Calculated properties

Pb4Sb2O [I4/mmm] / SevenNet-l3i5 (machine-learned potential) / lowest optical phonon at the zone centre (negative if imaginary) -130.6 cm⁻¹